First-principles data

| crystal | symmetry | theory | cell volume per atom [Å³ per atom] |
|---|---|---|---|
| RbTlSiSe2S | C2/m | r2SCAN+rVV10 | 29.8 |